Calculations on the (11-20) facet of NbMoRuC in P-6m2 (thickness t = 7.5 Å) with HSE06 hybrid DFT (remark: doubtful: it includes the strain energy of another functional's geometry) yield a surface energy of 2.77 J/m².

Calculations on the (100) facet of CaNi2SiAs in I4mm (thickness t = 4.0 Å) with HSE06 hybrid DFT (remark: doubtful: it includes the strain energy of another functional's geometry) yield a surface energy of 1.13 J/m².

Calculations on the (110) surface of Sr2PdAg in P4/mmm (7.9 Å film) with HSE06 hybrid DFT (remark: doubtful: it includes the strain energy of another functional's geometry) yield a surface energy of 0.52 J/m².

With r2SCAN meta-GGA, we obtain for the (010) facet of Mg2AgInS4 in Cm (thickness t = 6.1 Å) a surface energy of 0.57 J/m².

With DFT (PBEsol), we obtain for the (010) facet of WMoGe2Si2 in Amm2 (thickness t = 6.9 Å) a surface energy of 2.19 J/m².

With DFT (PBEsol), we obtain for the (100) facet of BaCoO3 in Cmcm (thickness t = 5.7 Å) (remark: doubtful) a surface energy of 0.61 J/m².

With HSE06 hybrid DFT, we obtain for the (10-10) surface of BaCu4As2 in R-3m (3.6 Å film) (remark: doubtful: it includes the strain energy of another functional's geometry) a surface energy of 0.91 J/m².

Calculations on the (11-20) facet of Pb2CdSTe2 in P-3m1 (thickness t = 8.7 Å) with DFT (PBEsol) yield a surface energy of 0.28 J/m².

Calculations on the (100) surface of Ag2SiSe3 in Cmc21 (18.0 Å film) with r2SCAN meta-GGA yield a surface energy of 0.12 J/m².

With DFT-LDA, we obtain for the (100) surface of NiHfAs2 in P4/nmm (7.6 Å film) a surface energy of 1.57 J/m².

Calculations on the (001) facet of AuCu3In in Imma (thickness t = 6.4 Å) with HSE06 hybrid DFT (remark: doubtful: it includes the strain energy of another functional's geometry) yield a surface energy of 1.09 J/m².

Calculations on the (11-20) facet of Rb4BeP2 in R-3m (thickness t = 11.5 Å) with PET-MAD-S 1.6 (machine-learned potential) yield a surface energy of 0.32 J/m².

With HSE12s, we obtain for the (100) surface of ZrNbGa in I4/mmm (9.6 Å film) (remark: doubtful: it includes the strain energy of another functional's geometry) a surface energy of 2.32 J/m².

Calculations on the (001) surface of UPb2TeO8 in P21/c (4.0 Å film) with r2SCAN+rVV10 yield a surface energy of 0.84 J/m².

Calculations on the (010) facet of La2CoPtGe4 in Amm2 (thickness t = 10.7 Å) with SevenNet-0 (machine-learned potential) yield a surface energy of 0.88 J/m².

With DFT (PBEsol), we obtain for the (110) surface of Zr4N in Cmce (11.1 Å film) a surface energy of 2.34 J/m².

Calculations on the (110) facet of SrCaInN in Cmcm (thickness t = 10.6 Å) with MS-PBEl (remark: doubtful: it includes the strain energy of another functional's geometry) yield a surface energy of 0.79 J/m².

Calculations on the (001) facet of RbBeF3 in P2_12_12_1 (thickness t = 12.5 Å) with HSEsol (remark: doubtful: it includes the strain energy of another functional's geometry) yield a surface energy of 0.15 J/m².

With HSE06 hybrid DFT, we obtain for the (100) facet of Sc3Mo4 in I4/mmm (thickness t = 4.8 Å) (remark: doubtful: it includes the strain energy of another functional's geometry) a surface energy of 2.22 J/m².

Calculations on the (11-20) facet of Ga2Al2BAs5 in R3m (thickness t = 7.8 Å) with PET-OMat-S (machine-learned potential) yield a surface energy of 0.51 J/m².

Calculations on the (001) facet of CuTa2O6 in P-1 (thickness t = 17.8 Å) with HSE06 hybrid DFT (remark: not the ground state) yield a surface energy of 1.30 J/m².

Calculations on the (110) surface of Ag4Al in I4/m (4.5 Å film) with SevenNet-l3i5 (machine-learned potential) yield a surface energy of 1.10 J/m².

With r2SCAN meta-GGA, we obtain for the (100) surface of Ta2Pd4Au3 in C2/m (8.4 Å film) a surface energy of 2.33 J/m².

Calculations on the (0001) surface of Au5In2Sb2 in P-3m1 (13.6 Å film) with r2SCAN meta-GGA yield a surface energy of 0.94 J/m².